{"formula": "rhombohedral Al2BiLaO6", "sg": "R32", "xc": "PBE", "density ρ [g cm⁻³]": 7.411, "mean nearest-neighbour distance [Å]": 2.030, "length of lattice vector a [Å]": 5.419, "lattice constant c [Å]": 13.16, "average Bi-site bond length (3 nearest neighbors) [Å]": 2.413}
{"formula": "trigonal Cd3Hg3S5Se", "sg": "P3m1", "xc": "r2SCAN", "density ρ [g cm⁻³]": 6.185, "mean nearest-neighbour distance [Å]": 2.564, "length of lattice vector a [Å]": 4.208, "lattice constant c [Å]": 20.63, "average Hg-site bond length (4 nearest neighbors) [Å]": 2.598}
{"formula": "hexagonal InTe", "sg": "P-6m2", "case": "under 1.5 GPa", "measured": "InTe (tetragonal, I4/mcm) at ambient pressure: density 6.29 g/cm³", "xc": "PBE+D3(BJ)", "density ρ [g cm⁻³]": 6.034, "mean nearest-neighbour distance [Å]": 2.798, "d_min(In–any atom) [Å]": 2.758}
{"formula": "Ti2CrB2", "sg": "P4/mbm", "xc": "PBE", "density ρ [g cm⁻³]": 5.254, "mean nearest-neighbour distance [Å]": 2.124, "length of lattice vector a [Å]": 5.840, "lattice constant c [Å]": 3.139, "average Ti-site bond length (6 nearest neighbors) [Å]": 2.347}
{"formula": "orthorhombic InLiS", "sg": "Pma2", "xc": "rVV10", "density ρ [g cm⁻³]": 3.854, "mean nearest-neighbour distance [Å]": 2.626, "length of lattice vector a [Å]": 7.530, "b lattice parameter [Å]": 3.516, "lattice constant c [Å]": 10.01, "average Li-site bond length (2 nearest neighbors) [Å]": 2.555}
{"formula": "trigonal ordered Ge0.5Sn0.5O2", "sg": "P321", "xc": "r2SCAN", "density ρ [g cm⁻³]": 3.448, "mean nearest-neighbour distance [Å]": 1.815, "length of lattice vector a [Å]": 5.367, "lattice constant c [Å]": 9.858, "average Sn-site bond length (4 nearest neighbors) [Å]": 1.935}
{"formula": "trigonal C3Si3Sn2", "sg": "P3m1", "xc": "LDA", "density ρ [g cm⁻³]": 5.026, "mean nearest-neighbour distance [Å]": 2.044, "length of lattice vector a [Å]": 3.141, "lattice constant c [Å]": 13.83, "average C-site bond length (4 nearest neighbors) [Å]": 1.974}
{"formula": "cubic Sr", "sg": "Im-3m", "case": "under biaxial strain of +1.6% in the (001) plane", "measured": "unstrained Sr (γ, bcc, Im-3m): density 2.52 g/cm³ (high-temperature phase, actual measurement temperature unclear)", "xc": "PBEsol", "density ρ [g cm⁻³]": 2.820, "mean nearest-neighbour distance [Å]": 4.063, "min. Sr–1NN distance [Å]": 4.063, "d_max from Sr to its first coordination shell [Å]": 4.063, "(001) out-of-plane strain [%]": -2.295}
{"formula": "PtPd7Si4", "sg": "Pmm2", "xc": "PBEsol", "density ρ [g cm⁻³]": 10.37, "mean nearest-neighbour distance [Å]": 2.451, "length of lattice vector a [Å]": 3.802, "b lattice parameter [Å]": 5.507, "lattice constant c [Å]": 8.049, "mean radius of the first coordination shell around the palladium site [Å]": 2.748}
{"formula": "orthorhombic Mo2NbSi4Ti", "sg": "Pmm2", "xc": "r2SCAN", "density ρ [g cm⁻³]": 6.197, "mean nearest-neighbour distance [Å]": 2.596, "length of lattice vector a [Å]": 3.133, "b lattice parameter [Å]": 7.955, "lattice constant c [Å]": 4.784, "average Mo-site bond length (12 nearest neighbors) [Å]": 2.775}
{"formula": "tetragonal As4MgSn5", "sg": "P-42m", "xc": "PBE", "density ρ [g cm⁻³]": 4.988, "mean nearest-neighbour distance [Å]": 2.874, "length of lattice vector a [Å]": 6.634, "lattice constant c [Å]": 6.940, "average Sn-site bond length (4 nearest neighbors) [Å]": 2.941}
{"formula": "hexagonal Al2Ta", "sg": "P6/mmm", "xc": "PBE", "density ρ [g cm⁻³]": 7.960, "mean nearest-neighbour distance [Å]": 2.663, "length of lattice vector a [Å]": 4.504, "lattice constant c [Å]": 2.790, "average Al-site bond length (3 nearest neighbors) [Å]": 2.600}